{"formula": "wurtzite zinc oxide", "case": "N-for-O substitution, q = +1, S = 2/2, without phonon–carrier scattering, n_def = 1×10²⁰ cm⁻³", "xc": "r2SCAN + T-matrix and Boltzmann transport", "remark": "this method missed its lab check on dopants that give free carriers; the defect's scattering is probably a little low; leaves out scattering by the defect's spin or reorientation; the longest shear waves are probably too slow; sensitive to a small gap between the defect's levels", "average inverse relaxation time for phonon-defect scattering at 0.5 THz (force-constant change ΔK only) [ns⁻¹]": 0.18, "average inverse relaxation time for phonon-defect scattering at 1 THz (force-constant change ΔK only) [ns⁻¹]": 1.9}
{"formula": "zinc-blende indium arsenide", "sg": "F-43m", "case": "Bi-for-As substitution, neutral, defect concentration 1 × 10²⁰ cm⁻³", "xc": "PBEsol (partly with r2SCAN force constants) + T-matrix and Boltzmann transport", "remark": "the same calculation in r2SCAN missed its lab check; the host's gap nearly or wholly closes in this functional", "average inverse relaxation time for phonon-defect scattering at 0.5 THz (force-constant change ΔK only) [ns⁻¹]": 0.027, "average inverse relaxation time for phonon-defect scattering at 1 THz (force-constant change ΔK only) [ns⁻¹]": 2.2, "average inverse relaxation time for phonon-defect scattering at 1.5 THz (force-constant change ΔK only) [ns⁻¹]": 35, "average inverse relaxation time for phonon-defect scattering at 2 THz (force-constant change ΔK only) [ns⁻¹]": 27}
{"formula": "zinc-blende GeSi", "case": "Au-for-Si substitution, ordered approximant, net defect charge +1 e, 1×10²⁶ defects/m³, e-ph scattering omitted", "xc": "r2SCAN + T-matrix and Boltzmann transport", "remark": "this method missed its lab check on dopants that give free carriers; rough, as its electronic state depends on the k-points; the real, disordered material conducts heat much less well; sensitive to a small gap between the defect's levels", "average inverse relaxation time for phonon-defect scattering at 0.5 THz (force-constant change ΔK only) [ns⁻¹]": 2.0, "average inverse relaxation time for phonon-defect scattering at 1 THz (force-constant change ΔK only) [ns⁻¹]": 280, "average inverse relaxation time for phonon-defect scattering at 1.5 THz (force-constant change ΔK only) [ns⁻¹]": 170, "average inverse relaxation time for phonon-defect scattering at 2 THz (force-constant change ΔK only) [ns⁻¹]": 61, "average inverse relaxation time for phonon-defect scattering at 3 THz (force-constant change ΔK only) [ns⁻¹]": 110, "average inverse relaxation time for phonon-defect scattering at 4 THz (force-constant change ΔK only) [ns⁻¹]": 98}
{"formula": "beta-silicon nitride", "case": "Bi-for-Si substitution, 1×10²⁰ cm⁻³ defects in the -1 charge state, Bi displaced on relaxation into an interstitial–vacancy-like pair, without phonon–carrier scattering", "xc": "HSE06 (partly with r2SCAN force constants) + T-matrix and Boltzmann transport", "remark": "the same calculation in r2SCAN missed its lab check on dopants that give free carriers; the defect's scattering is probably a little low; this method makes the pure crystal's conductivity far too high", "average inverse relaxation time for phonon-defect scattering at 2 THz (force-constant change ΔK only) [ns⁻¹]": 1.4, "average inverse relaxation time for phonon-defect scattering at 3 THz (force-constant change ΔK only) [ns⁻¹]": 20, "average inverse relaxation time for phonon-defect scattering at 4 THz (force-constant change ΔK only) [ns⁻¹]": 23, "average inverse relaxation time for phonon-defect scattering at 6 THz (force-constant change ΔK only) [ns⁻¹]": 190, "average inverse relaxation time for phonon-defect scattering at 8 THz (force-constant change ΔK only) [ns⁻¹]": 190, "average inverse relaxation time for phonon-defect scattering at 12 THz (force-constant change ΔK only) [ns⁻¹]": 170}